Compound & Space group & Case & Method & Remark & Result \\
\hline
germanium & Fd$\bar{3}$m & ordered Sn-for-Ge substitution (1 per 8 Ge sites), neutral Ge$_{7}$Sn supercell, space group P$\bar{4}$3m, uniaxial tension along [111], all other stress components relaxed & r2SCAN & on a k-mesh that may miss the band edges & theoretical band gap (from the highest filled to the lowest empty level, so zero if the guest adds carriers, at 12.5% tensile strain) 0.00 eV; theoretical band gap (from the highest filled to the lowest empty level, so zero if the guest adds carriers, at 15% tensile strain) 0.00 eV; theoretical band gap (from the highest filled to the lowest empty level, so zero if the guest adds carriers, at 17.5% tensile strain) 0.00 eV; theoretical band gap (from the highest filled to the lowest empty level, so zero if the guest adds carriers, at 20% tensile strain) 0.00 eV \\
4H-SiC & P63mc & interstitial W, net spin 0 μB at charge +4 and 1 μB at charge +3 & DD-r2SCAN & an unsure charge correction; such barriers missed their lab check, and real ones can be far lower & classical capture barrier from the configuration-coordinate curves (hole capture at charge +3) 0.05 eV; Marcus capture barrier (hole capture at charge +3) 0.06 eV \\
substitutional P at the Ti site 0.2 Å below the Si/Ti-terminated Ti$_{5}$Si$_{3}$(0001) surface & - & relaxed P position: off-site & BEEF-vdW on rescaled rev-vdW-DF2 geometries & the same calculation in rev-vdW-DF2 missed its lab check on pure metals & substitution energy (P taken from gaseous PH3 minus 3/2 H2, Ti returned to solid Ti) -0.40 eV; segregation energy (from the like site 5.1 Å deep, negative if this site is favored) -1.55 eV \\
gaseous W(O)Me⁻ & - & triplet, anion of: methyloxotungsten & B2GP-PLYP-D3(BJ)//ωB97X-D3(BJ) & the singlet is spin-contaminated, so the true gap is probably about twice this & electronic energy of the singlet relative to the triplet 0.26 eV \\
first intermediate in the aqueous cleavage of the Si-N bond of Si(NH2)2F-NHSiH3 (a cluster model of silicon nitride) by F⁻ & - & 6 further explicit waters, etchant at 1 mol/L, associative path; at this point: adduct & B3LYP-D4/C-PCM & - & Si-N distance (bond to the leaving group) 1.757 Å; Si-O distance (new bond) 1.920 Å; angle between the new bond and the bond to the leaving group 90 degrees \\
S substituting for Ti at the metastable form of the coincidence interface of C54 TiSi2(001) with N-terminated wurtzite AlN(000-1) & - & solute coverage of one atom per 0.79 nm², surface unit cells matched 4:9, relative rotation 0.1°, 2.5% and 1.9% strain on AlN, a < b < c setting & RPBE & the same calculation in r2SCAN missed its lab check; an idealized interface, with no sites tried inside the AlN; the clean interface may be only metastable; the fracture surfaces are metastable; the conductor would break within itself first & Rice-Wang change in the work of separation per solute atom (negative if embrittling) (solute on the TiSi2 fracture surface) -1.36 eV \\
*SiHCH3 → *SiCH3 + *H over Mo(110) & - & - & harmonic transition-state theory on r2SCAN+rVV10//rev-vdW-DF2 & the same calculation in rev-vdW-DF2 missed its lab check on barriers; the saddle is mainly another motion than the bond's breaking & log10 of the forward rate constant in s⁻¹ (200 °C) 9.9; log10 of the forward rate constant in s⁻¹ (300 °C) 10.4; log10 of the forward rate constant in s⁻¹ (400 °C) 10.7; log10 of the backward rate constant in s⁻¹ (300 °C, per site at unit coverages) 6.6 \\
aqueous Si–N cleavage of the Si(OH)$_{3}$-NHSiH$_{3}$ cluster model of SiN_x with water as the reactant and NH$_{3}$ as the promoter & - & with 3 extra explicit water molecules and 1 M etchant, via an associative route & PBE0-D3(BJ)/SMD//B3LYP-D4 & this method missed its lab check & Gibbs energy of the reactant complex relative to the separated reactants (25 °C) 16.2 kJ/mol; Gibbs energy of the first transition state relative to the separated reactants (Si-O forms, 25 °C) 60.3 kJ/mol; Gibbs energy of the first intermediate relative to the separated reactants (adduct, 25 °C) 54.4 kJ/mol; Gibbs energy of the second intermediate relative to the separated reactants (adduct, 25 °C) 42.1 kJ/mol; Gibbs energy of the third transition state relative to the separated reactants (H transfer, 25 °C) 53.7 kJ/mol; Gibbs energy of the third intermediate relative to the separated reactants (adduct, 25 °C) 32.9 kJ/mol \\